First-principles data

BeZn2MgTe4 (#121) / r2SCAN+rVV10 / calculated band gap: 2.27 eV
ZnTa2O6 (zinc tantalate) (#146) / DFT-r2SCAN / formation energy: -2.75 eV per atom